[DFT-LDA] C14 TiCr2 (P63/mmc), -1.5% biaxial strain in the (10-10) plane: density of states within about 0.4 eV of the Fermi level = 0.768 states/eV per atom
[GGA-PBEsol] Pt7Ni5 intermetallic (Pmm2), +1% biaxial strain in the (010) plane: density of states within about 0.4 eV of the Fermi level = 1.448 states/eV per atom, spin polarisation near the Fermi level = -40.53 %, largest spin moment on one atom = 0.802 μB, energy relative to the unstrained cell = 3.006 meV/atom, mean in-plane stress, positive in tension = 3.788 GPa